Compound, Space group, Functional, Result
ZrSn2Se6, C2/m, rev-vdW-DF2, average DOS within approximately ±0.2 eV of the Fermi level 0.204 states/eV per atom
Heusler YCu2In, Fm-3m, HSE, average DOS within approximately ±0.2 eV of the Fermi level 0.269 states/eV per atom; average electron speed at the Fermi level 8.301 10⁵ m/s